Computed values

We ran PET-MAD-S 1.6 (machine-learned potential) on La2Ag2Cu [C2/m] and found that its formation enthalpy is -0.25 eV per atom.
We ran HSE06 on Ce2MoO6 [I-42m] (remark: doubtful: it includes the strain energy of another functional's geometry) and found that its formation enthalpy is -3.07 eV per atom.
When Mg5Lu [P4/mmm] is calculated with PBEsol, the formation enthalpy is -0.01 eV per atom.
When CoRhAg14 [Cmmm] is calculated with PBEsol, the formation enthalpy is 0.14 eV per atom.
When Ag2CdGeS3Te [Pm] is calculated with PET-OMAD-S (machine-learned potential), the formation enthalpy is -0.26 eV per atom.
We ran MACE-MPA-0 (machine-learned potential) on calcium hafnium sulfide [R-3] and found that its formation enthalpy is -1.77 eV per atom.
When Hf2InN [R3m] is calculated with LAK (remark: doubtful: it includes the strain energy of another functional's geometry), the formation enthalpy is -1.03 eV per atom.
When MgYPd [P-62m] is calculated with PBEsol, the formation enthalpy is -0.67 eV per atom.
We ran HSE06 on CdGa4Sb4S [R3m] and found that its formation enthalpy is -0.34 eV per atom.
We ran PBEsol on Ga4AlSb5 [Cm] (remark: doubtful: it relaxed to a cell whose proportions differ from the given one's by over 8%) and found that its formation enthalpy is -0.11 eV per atom.
We ran PET-OMat-S (machine-learned potential) on InAl3Se2Te4 [Imm2] and found that its formation enthalpy is -0.17 eV per atom.
We ran LDA on ScHfAu4Si2 [Amm2] (remark: doubtful: it includes the strain energy of another functional's geometry) and found that its formation enthalpy is -0.54 eV per atom.
When MgVF6 [Cm] is calculated with HSE06, the formation enthalpy is -3.28 eV per atom.
We ran PBEsol on CsKCa2Bi2 [P4mm] and found that its formation enthalpy is -0.73 eV per atom.
We ran SCAN+rVV10 on Cu3TaS3Te [R3m] (remark: doubtful: it includes the strain energy of another functional's geometry) and found that its formation enthalpy is -0.60 eV per atom.
We ran HSE06 on Cu5PO4Te [P4/nmm] and found that its formation enthalpy is -0.97 eV per atom.